First-principles data

Q: What does DFT-PBE give for La2AlGaO6 [R-3] (at 5 GPa)?
A: The mean electron mass is 1.66 electron masses.

Task: estimate the DFT-PBE result for Hf₃ZrO₈ (hafnium zirconium oxide) [P4̄m2, No. 115] (+1.2% biaxial strain in the (001) plane).
Answer: mean electron mass 0.99 electron masses

Q: What does DFT-PBEsol give for Zn3O2S [Imm2] (at 3 GPa)?
A: The mean electron mass is 0.12 electron masses.

Task: estimate the DFT (r2SCAN) result for rhombohedral aluminum carbide [R3̄m, No. 166] (+1.2% biaxial strain in the (11-20) plane).
Answer: mean electron mass 0.35 electron masses

Task: estimate the WC result for cubic BAs [F-43m].
Answer: mean electron mass 0.29 electron masses

Task: estimate the DFT-PBEsol result for NaLi₂Sc₃N₃Cl₃ [Cm, No. 8] (remark: doubtful).
Answer: mean electron mass 0.90 electron masses

Q: What does PBE+SOC give for an ultrathin sheet of SbNbC₂ (+1.2% uniaxial strain in its plane, at right angles to a shortest lattice vector)?
A: The mean electron mass is 0.27 electron masses.

Q: What does DFT-PBE give for barium indium tantalate [P4/mmm, No. 123] (-1.5% biaxial strain in the (110) plane)?
A: The mean electron mass is 0.44 electron masses.

Task: estimate the DFT-PBE result for Ga₅PAs₄ [R3m, No. 160] (+1% biaxial strain in the (0001) plane) (remark: doubtful: the gap is so narrow that the bands may be inverted).
Answer: mean electron mass 0.02 electron masses

Task: estimate the PBE+D3(BJ) result for In3SbS2Se4 [Cm] (+1% uniaxial strain along [100]).
Answer: mean electron mass 0.13 electron masses

Q: What does PBE+D3(BJ) give for W₄SeS₇ [Cm, No. 8] (-3.6% biaxial strain in the (100) plane) (remark: doubtful)?
A: The mean electron mass is 0.40 electron masses.

Task: estimate the GFN1-xTB (tight binding) result for 27R-SiC [R3m] (-1.6% uniaxial strain along [1-100]).
Answer: mean electron mass 0.57 electron masses
Measurements on unstrained SiC (α, P63mc) find an electron mass of 0.6 m_e (averaged effective mass).